First-principles data

Within RPBE, the (100) surface of Tm3InN in Pm-3m is found to have an adsorption energy of atomic nitrogen at the GGA-RPBE level of -2.93 eV.
Co₄Fe₇Ga in P4/mmm, #123 was studied in DFT (r2SCAN), where its net magnetic moment μ equals 2.12 μ_B/atom.
Within a learned potential, on slabs that it relaxed and DFT didn't, AlCu₂GaTe₄ in I4̄, #82 is found to have an area-weighted surface energy of the Wulff shape (MLIP-relaxed slabs, no DFT relaxation) of 0.53 J m-2, a relative area of the predominant {hkl} family on the equilibrium crystal shape (ECS), from MLIP-optimized slabs without DFT reoptimization of 45 %, an equilibrium crystal shape (ECS) flatness (slabs relaxed by ML potential, not DFT) of 1, an equilibrium crystal shape (ECS) elongation from MLFF-relaxed slabs without DFT relaxation of 1.228 and a Wulff shape sphericity (MLIP-relaxed slabs, no DFT relaxation) of 0.93.
Br₃INb in Immm, #71 was studied in r2SCAN+rVV10, where its cell volume per atom equals 31.0 Å³ per atom.
Within hybrid DFT (HSE06), La3Bi3O11 in Pn-3 is found to have a calculated E_gap of 0.00 eV.
Within DFT (r2SCAN), AlO₃Sc in Pm3̄m, #221 is found to have a crystallographic density Dx of 4.24 g/cm^3, a decomposition energy (negative if stable) of 440 meV/atom and an atomization energy per atom of 6.37 eV per atom. Measurements on AlO3Sc (perovskite, Pnma) find a density of 4.28 g/cm³.
The (311) surface of Ti4C3 in C2/m was studied in DFT (PBEsol), where its work function φ equals 3.56 eV.
Within RPBE, CrSb₂Zr₅(100) in I4/mcm, #140 (remark: on (100), with the saddle 1.29 eV below the gas) is found to have a dissociative adsorption barrier of gas-phase N₂ (RPBE) of 0.00 eV.